GGA-PBE predicts that YOs2 in Fd-3m, #227 has a density of 14.32 g/cm³, an energy above competing phases of 41 meV/atom, a cohesive energy of 7.26 eV/atom and a states at Fermi level of 1.17 per eV per atom.
r²SCAN predicts that GeAs in I4mm has a volume of 20 Å³ per atom.
GGA-PBE gives type-A epitaxial NiSi2 on 2.5 × 10²⁰ cm⁻³ doped Si with 1/3 phosphorus occupancy in plane 2 a work of separation of 2.02 J/m².
r²SCAN gives Na5Sc3O6F2 in R-3m a density of 3.40 g/cm³, an energy above competing phases of 2 meV/atom and a cohesive energy of 5.34 eV/atom.
VASP (HSE06 single points, Freysoldt) gives HfO2:Zr (2 nm, uncomplexed Zr) on SiO2 (1.25 nm) a binding energy of 0.000 eV, a log10 of the threshold drift in mV of -0.887, a log10 of the gate leakage in A/cm² of -2.74 and a log10 of the telegraph noise in µV of 1.95.
r²SCAN predicts that the (211) surface of LaRu3C in Pm-3m has a surface energy of 2.0 J/m².
VASP (PBE-D3) gives ATO-framework AlPO4 at T = 345 K and P = 1 bar (Xe/Kr mixture with 20% Xe, desorption pressure 0.02 bar) a working capacity of 0.505 mmol/g.
Our DFT code (PBEsol) gives InAs: InAs with 4 As added, in charge state +1, structure 283eaa an energy from the start of 1.81 eV.
r²SCAN predicts that the (100) surface of Th3Ge2 in P4/mbm has a surface energy of 1.3 J/m².
GGA-PBE gives NaPa2As3 in P-3m1, #164 a formation energy of -0.9 eV per atom.
r²SCAN predicts that RbMgInF6 in F-43m, #216 has a magnetic moment of 0.0 μB per atom.
r²SCAN gives WFeP2 in P6_3/mmc, #194 a magnetic moment of 0.0 μB per atom.